Simulation summary

Crystal  Space group  Theory  Result
KCl$_{2}$  C2/m  r2SCAN+rVV10  NN Cl–Cl separation 2.12 Å; nearest-neighbour K–Cl distance 3.08 Å
La$_{3}$Cu$_{2}$Al$_{2}$  Immm  r²SCAN  NN Cu–Cu separation 2.59 Å; nearest-neighbour Cu–Al distance 2.65 Å; nearest-neighbour La–Cu distance 3.13 Å
Cu$_{2}$ZnHfS$_{4}$  I$\bar{4}$2m  r²SCAN  nearest-neighbour Cu–S distance 2.31 Å; nearest-neighbour Zn–S distance 2.34 Å; nearest-neighbour Hf–S distance 2.41 Å
HfNi$_{3}$  P6$_{3}$/mmc  r²SCAN  NN Ni–Ni separation 2.45 Å; nearest-neighbour Hf–Ni distance 2.62 Å
Y$_{2}$Ni$_{2}$Cu  Immm  r²SCAN  NN Ni–Ni separation 2.46 Å; nearest-neighbour Ni–Cu distance 2.51 Å; nearest-neighbour Y–Ni distance 2.79 Å
LiMgPdSn-type MnFeCoGe  -  r²SCAN  nearest-neighbour Fe–Ge distance 2.46 Å; nearest-neighbour Mn–Co distance 2.46 Å; nearest-neighbour Mn–Fe distance 2.46 Å
TlHgAsS3  Cmce  r2SCAN+rVV10  nearest-neighbour As–S distance 2.23 Å; nearest-neighbour Hg–S distance 2.49 Å; nearest-neighbour Tl–S distance 3.10 Å
K$_{2}$NHS$_{2}$O$_{6}$ (dipotassium imidodisulfate)  C2/c  r²SCAN  nearest-neighbour N–H distance 1.01 Å; nearest-neighbour S–O distance 1.45 Å; nearest-neighbour K–O distance 2.69 Å
Li$_{2}$V(CO$_{3}$)$_{2}$  P2$_{1}$/c  r2SCAN+U  nearest-neighbour C–O distance 1.27 Å; nearest-neighbour Li–O distance 1.88 Å; nearest-neighbour V–O distance 2.12 Å
NaRuO2  C2/m  r²SCAN  nearest-neighbour Ru–O distance 2.07 Å; nearest-neighbour Na–O distance 2.34 Å
Hf$_{3}$Ti$_{3}$In$_{2}$  Pmmm  r²SCAN  nearest-neighbour Hf–Ti distance 2.97 Å; nearest-neighbour Ti–In distance 3.00 Å; nearest-neighbour Hf–In distance 3.06 Å
LiFe6Ge4  R-3m  r²SCAN  NN Fe–Fe separation 2.47 Å; nearest-neighbour Fe–Ge distance 2.50 Å; nearest-neighbour Li–Ge distance 2.50 Å
UPuO$_{4}$  R$\bar{3}$m  r2SCAN+U  nearest-neighbour U–O distance 2.16 Å; nearest-neighbour Pu–O distance 2.43 Å
C$_{5}$H$_{5}$O$_{4}$Cl  P$\bar{1}$  r2SCAN+rVV10  nearest-neighbour H–O distance 1.01 Å; nearest-neighbour C–H distance 1.08 Å; nearest-neighbour C–O distance 1.23 Å; NN C–C separation 1.34 Å; nearest-neighbour C–Cl distance 1.73 Å
ScFeNiGe2  I-4m2  r²SCAN  nearest-neighbour Fe–Ge distance 2.36 Å; nearest-neighbour Ni–Ge distance 2.36 Å; nearest-neighbour Sc–Ge distance 2.99 Å
Li$_{2}$AgNiCl$_{6}$  P1  r2SCAN+U  nearest-neighbour Ni–Cl distance 2.34 Å; nearest-neighbour Li–Cl distance 2.41 Å; nearest-neighbour Ag–Cl distance 2.47 Å